Calculated properties

Formula & Space group & Case & Functional & Remark & Result \\
\hline
hexagonal gallium nitride & - & Cd dopant on a Ga site paired with the H interstitial, charge 0, atom: N with 3 Ga at 1.90 to 1.91 Å and 1 Cd at 2.16 Å, 2.2 Å from the defect & r2SCAN meta-GGA & - & ground-state Bader charge of N -1.58 e; change in N Bader charge relative to the perfect crystal 0.03 e \\
amorphous Al$_{2}$O$_{3}$ with a surface fluorine density of 7.2 nm⁻² & - & N atom (bonded to 2 C and Si, and to Al of the surface; N-C 1.49 Å, N-Si 1.79 Å, N-surface Al 2.22 Å) of intact adsorbed SiMe2(NMe2)2, surface coverage 0.90 nm⁻² & r²SCAN on r²SCAN+rVV10 geometries & one small patch, and a learned potential made the glass; the surface is metastable, as it has a lower form & ground-state Bader charge of N -1.54 e; Bader charge on N in the core-hole state, including the charge of the hole -1.34 e; Bader electrons gained by the adsorbate upon core-hole creation (overestimates the charge transfer) 0.11 \\
surface-hydroxylated m-HfO$_{2}$($\bar{1}$11) (2.3 OH_t and 2.3 OH_br per nm²) & - & N atom (bonded to H and 2 C, and to Hf of the surface; donating an H bond to O) of intact adsorbed HNEtMe, surface coverage 0.76 nm⁻² & r²SCAN on r²SCAN+rVV10 geometries & - & ground-state Bader charge of N -1.24 e; Bader charge on N in the core-hole state, including the charge of the hole -1.21 e; Bader electrons gained by the adsorbate upon core-hole creation (overestimates the charge transfer) 0.18 \\
OH-terminated AlN(0001) with H$_{2}$O replacing OH on one in four of the top Al atoms & - & N atom (in NH4, which has no bond to the surface; bonded to 4 H; donating 3 H bonds to O) of reacted NH3 (turned into NH4 (with H from the slab, with no bond to the surface)), surface coverage 1.00 nm⁻² & r²SCAN on r²SCAN+rVV10 geometries & the slab has an unscreened polarization field; the surface is metastable, as it has a lower form; other products may be lower & ground-state Bader charge of N -1.36 e; Bader charge on N in the core-hole state, including the charge of the hole -1.36 e; Bader electrons gained by the adsorbate upon core-hole creation (overestimates the charge transfer) 0.21 \\
α-cristobalite SiO2(101) with 4.9 single silanols per nm² & - & N atom (in ClH3NSi; bonded to 2 H and Si; accepting an H bond from O, donating an H bond to O) of the adsorbed product of the step O-SiHCl2* + NH3 → O-SiHCl(NH2)* + HCl (earlier: SiHCl3 binds at O-H and loses Cl as HCl), coverage 0.61 per nm² & r²SCAN on r²SCAN+rVV10 geometries & the product may have lower forms & ground-state Bader charge of N -1.63 e; Bader charge on N in the core-hole state, including the charge of the hole -1.38 e; Bader electrons gained by the adsorbate upon core-hole creation (overestimates the charge transfer) 0.13 \\
NH/TiN(111) (1 ML, bulk-continuation N sites) & - & N atom (in C6H18N3Ti; bonded to 2 H and Ti) of the adsorbed product of the step N-Ti(NEtMe)3* + NH3 → N-Ti(NH2)(NEtMe)2* + HNEtMe (earlier: Ti(NEtMe)4 binds at N-H and loses NEtMe as HNEtMe), surface coverage 1.08 nm⁻² & r²SCAN on r²SCAN+rVV10 geometries & an idealized termination; the product may have lower forms & ground-state Bader charge of N -1.33 e \\
β-Si3N4(0001) with 6.0 NH2 and 6.0 NH per nm² & - & N atom (in H8NSi3; bonded to 3 Si) of the adsorbed product of the step N-H* + SiH3(NSi2H6) → N-SiH2(NSi2H6)* + H2, coverage 0.67 per nm² & r²SCAN on r²SCAN+rVV10 geometries & the product may have lower forms & ground-state Bader charge of N -2.32 e; Bader charge on N in the core-hole state, including the charge of the hole -1.74 e; Bader electrons gained by the adsorbate upon core-hole creation (overestimates the charge transfer) 0.12 \\
h-BN & P63/mmc & Be on B's site next to N on B's site, at the measured lattice, charge -1 & r2SCAN meta-GGA & - & Bader effective charge of an individual N atom at a distance of 0.8 Å from the defect center -1.43 e; Bader effective charge of an individual N atom at a distance of 1.3 Å from the defect center -0.02 e; Bader effective charge of an individual N atom at a distance of 1.9 Å from the defect center -1.50 e; Bader effective charge of an individual N atom at a distance of 2.0 Å from the defect center -2.25 e; Bader effective charge of an individual B atom at a distance of 2.1 Å from the defect center 2.20 e; Bader effective charge of an individual B atom at a distance of 2.2 Å from the defect center 2.21 e \\